{"formula": "MnCo₄Ni₈", "sg": "No. 12", "xc": "MEAM (force field)", "lowest optical phonon at the zone centre (negative if imaginary) [cm⁻¹]": 92.55}
{"formula": "TiMo(100)", "sg": "No. 59", "case": "t_film = 4.4 Å", "xc": "r2SCAN meta-GGA", "surface energy [J/m2]": 2.38}
{"formula": "Mg2Pb5Se7", "sg": "P-1", "case": "Na substituting for Mg, 1 in 4", "xc": "SCAN+rVV10", "remark": "doubtful: it includes the strain energy of another functional's geometry", "substitution energy [eV]": 0.66}
{"formula": "LaAu2Zn2", "sg": "I4/mmm", "case": "neutral La vacancy, 25-atom cell, from the pure elements", "xc": "r2SCAN-L", "remark": "doubtful: it includes the strain energy of another functional's geometry", "defect formation energy [eV]": 3.31}
{"formula": "Ba2ZrTiO6", "sg": "P4mm", "case": "neutral O vacancy (next to 1 Ti and 1 Zr), 30-atom cell", "xc": "r2SCAN meta-GGA", "mean outward shift of the defect site's first shell of neighbours [Å]": 0.120, "largest shift of a host atom [Å]": 0.135}
{"formula": "Sr₃CaFe₄O₁₂", "sg": "No. 123", "xc": "DFT (PBEsol)", "density of states within about 0.4 eV of the Fermi level [states/eV per atom]": 0.244, "spin polarisation near the Fermi level [%]": -35.33, "largest spin moment on one atom [μB]": 2.674}
{"formula": "Ga₇P₃As₄", "sg": "No. 44", "case": "Sn substitutional on Ga (site 4 of 7), 1 of 14 replaced", "xc": "r2SCAN+rVV10", "substitution energy [eV]": 1.91}
{"formula": "HfS2", "sg": "C2/m", "xc": "PET-OMat-S+D3(BJ) (machine-learned potential)", "shear modulus (Hill average) [GPa]": 17.34, "Young's modulus (Hill average) [GPa]": 45.38, "Poisson's ratio (Hill average)": 0.309}